First-principles data

Compound	Space group	System	Functional	Remark	Electron band mass [m₀]
β-KrF$_{2}$	-	at a pressure of 4 GPa	MGGAC	-	1.04
β-acetonitrile (C2H3N)	Cmc21	at 6 GPa	r2SCAN+D3(BJ)	-	0.87
TaCoSi	F$\bar{4}$3m	-	WC	-	0.44
FeNiHf$_{2}$O$_{6}$	R3	-	SCAN+rVV10	doubtful	2.27
C$_{4}$H$_{9}$NO$_{4}$Se	Pc	-	r2SCAN+D3(BJ)	doubtful	2.72
C4H5BrN2O	P-1	at 3 GPa	HSE06+D3(BJ)	-	2.29
Na$_{2}$Nb$_{2}$Se$_{3}$Te	P3m1	-	DFT-HSE06	-	0.51
Be$_{2}$Zn$_{3}$S$_{3}$Te$_{2}$	R3m	-	DFT-HSE06	-	0.23